Computed values

Compound  Method  Remark  log10 of the site-normalized backward rate constant in s⁻¹ at unit coverages, 300 °C
AlHBr(ads) → AlBr(ads) + H(ads) on the Mo(110) surface  harmonic transition-state theory on r2SCAN+rVV10//rev-vdW-DF2  the same calculation in rev-vdW-DF2 missed its lab check on barriers  9.9